crystal, symmetry, system, functional, "largest atomic moment, m_max [Bohr magnetons]"
CoSi2, Fm-3m, "freestanding nanowire (growth direction [110], diameter 1.94 nm), 89 atoms/cell, cell formula Co30Si59", RPBE on rescaled r²SCAN geometries, 0.00